[DFT (r2SCAN)] C2O2N2Br2 [P21/c, no. 14], (101) surface (remark: on (101), next to C and O): energy of H2's fragments side by side in r2SCAN = -0.11 eV
[DFT (r2SCAN)] CaAgF4 [I4/mcm, no. 140], (100) surface: surface energy = 0.57 J/m²
[r²SCAN+U] YMoO3 [Pnma], (121) surface: adsorption energy of H on an anion = -0.53 eV
[DFT (r2SCAN)] Pb3UO6 [Pnma]: net moment = 0.00 μB per atom
[r²SCANh] Ag16BiGa15Te8S24 [P1]: calculated band gap = 1.94 eV
[DFT (r2SCAN)] La3Zn2Ga9 [Immm, no. 71]: calculated band gap = 0.00 eV
[r²SCAN+rVV10] CsNaSn [P-3m1, no. 164]: net moment = 0.00 μB per atom
[DFT (r2SCAN)] Co14Pt [P42/mnm], (001) surface: work function = 4.57 eV
[DD-r²SCANH with spin-orbit coupling] Ba4SnS5 [I4, no. 79]: excess of the least direct gap over the band gap by DD-r2SCANH = 0.43 eV
[DFT (r2SCAN)] Mn13Fe2 [P-1, no. 2], (01-1) surface: surface energy = 1.68 J/m²
[DFT (r2SCAN)] Li2CaAg [Pnna, no. 52]: energy of formation = -0.15 eV per atom
[DFT (r2SCAN)] In3CrO6 [R-3, no. 148]: energy of formation = -1.99 eV per atom
[r²SCAN+D4] rhombohedral bismuth(III) telluride [R-3m, no. 166], without spin polarization: density = 7.51 g/cm³ [experiment: Bi2Te3 (tetradymite structure, R-3m): density = 7.86 g/cm³ (from X-ray cell)]
[DFT (r2SCAN)] Ba3(PSe4)(PO4) [P-1]: volume = 23.1 Å³ per atom
[r²SCAN with independent particles and HSE06's gap] chalcopyrite silver gallium diselenide, gap: HSE06, wavelength: 589, thickness: 500: spread of the onset of absorption between polarisations = 0.26 eV, absorption coefficient at 589 nm = 5.20 per μm, limiting solar efficiency of a film 500 nm thick = 28.6 %, electronic permittivity by independent particles = 7.18 [experiment: electronic permittivity = 6.8 (chalcopyrite)]
[hybrid DFT (HSE06)] CaCd2Sb2 [P-3m1, no. 164]: calculated least direct gap = 0.87 eV, calculated band gap with spin-orbit coupling = 0.56 eV